Simulation summary

RaBa2Sb2 [P-3m1], species: Sb, start: crystal by r2SCAN meta-GGA -> first-step mass loss due to Sb release 4.1 %